DFT results

bare Ru(0001) vs. amorphous Si3N4, NH2 and NH densities 4.3 and 4.3 nm⁻², initial uptake of bis(2,4-dimethylpentadienyl)ruthenium after the inhibitor bis(dimethylamino)dimethylsilane (100 Pa; a full layer wherever it stays), precursor at 10 Pa by transition-state theory on optB88-vdW//r2SCAN+rVV10 (no better than guessing on published processes) (remark: r2SCAN+rVV10 missed its lab check on sticking probabilities; first steps on ideal surfaces, not a film's selectivity; one patch of a glass that a learned potential made; the slab has a lower form; this approach missed its lab check on selectivity; uptake on Ru(0001) may be too high) => log10 of the relative uptake rate on Ru(0001) versus Si3N4 at 150 °C -8.5, log10 of the relative uptake rate on Ru(0001) versus Si3N4 at 250 °C -8.5, log10 of the relative uptake rate on Ru(0001) versus Si3N4 at 350 °C -8.2